Calculated properties

We ran PBE on ordered Ba0.5Ca0.5S (P4/mmm) and found that its energy of mixing ΔE_mix (reference states: CaS and BaS, both in space group Fm-3m) is 124.0 meV per atom.